Calculated properties

Crystal  Theory  Remark  Result
I-43d Y2C3(110) on P21/c SrBiO3(010)  r2SCAN+rVV10  this method failed a lab check: work of separation  work of separation per unit area 4.44 J m⁻²
film of BaO(100) (Fm-3m) on InPS4(100) (I-4)  r2SCAN+rVV10  -  work of separation per unit area 0.28 J m⁻²; shortest distance across the interface 3.25 Å; potential step due to the interface dipole -1.81 eV
vertical W0.75Mo0.25Se2/HfS2 heterostructure of monolayers  HSE06 with r2SCAN's spin-orbit shift  -  calculated band gap Eg of HfS2 2.007 eV; calculated band gap Eg of W0.75Mo0.25Se2 1.741 eV
crystalline Nb3TaN4 on amorphous Al2O3 with 4.5 O/nm² between them  r2SCAN  a learned potential made the glass; this method failed its lab check  Φm,eff 5.268 eV
film of MgS(100) (Fm-3m) on CaGe2O5(10-1) (P-1)  r2SCAN+rVV10  -  work of separation per unit area 1.09 J m⁻²; shortest distance across the interface 1.96 Å; potential step due to the interface dipole 0.79 eV
Fm-3m LaBi(100) on Fm-3m HgPo(100)  r2SCAN+rVV10  -  work of separation per unit area 0.94 J m⁻²; shortest distance across the interface 2.98 Å; work function difference (LaBi minus HgPo) -0.82 eV
F-43m GaP(110) on P-4m2 AlGaAs2(112) [zincblende (110)], fit 2  r2SCAN+rVV10 with HSE06 band edges  not checked against measurements  VBO (GaP relative to AlGaAs2) -0.30 eV; CBO (GaP relative to AlGaAs2) 0.17 eV
monolayer InSe supported on TiN(100)  r2SCAN+rVV10 with HSE06 band edges  this method failed a lab check: a barrier's change between two contacts, against spectra  Ec − EF at the interface -0.126 eV; EF − Ev at the interface 2.538 eV
Ta3Sn on α-Ga2O3(11-20)  r2SCAN  -  interfacial energy γ -2.29 J m⁻²
Sc2Pt on diamond(001)  r2SCAN with HSE06 band edges  this method failed its lab check  Ec − EF at the interface 4.07 eV; EF − Ev at the interface 1.23 eV
InP3/3C-SiC(110) stack  r2SCAN with HSE06 band edges  this method failed its lab check  Ec − EF at the interface -0.14 eV; EF − Ev at the interface 2.36 eV
Ti2AlN(0001) (P6_3/mmc)/Bi2Se3(0001) (R-3m) stack  r2SCAN+rVV10 with HSE06 band edges  this method failed a lab check: a barrier's change between two metals on one substrate  EF − Ev at the interface 1.04 eV
YPt2/GaN(000-1) stack  r2SCAN with HSE06 band edges  this method failed its lab check  Ec − EF at the interface 0.07 eV; EF − Ev at the interface 3.08 eV
NbH2/Si(100) stack  r2SCAN with HSE06 band edges  this method failed its lab check  Ec − EF at the interface 0.37 eV; EF − Ev at the interface 0.75 eV
Ag(001) on Sb2O3(100) (valentinite structure)  r2SCAN+rVV10  -  interfacial separation 2.56 Å
film of ZrSe2(0001) (P-3m1) on PbPo(100) (Fm-3m)  r2SCAN+rVV10  -  work of separation per unit area 0.34 J m⁻²; shortest distance across the interface 3.58 Å; potential step due to the interface dipole 0.59 eV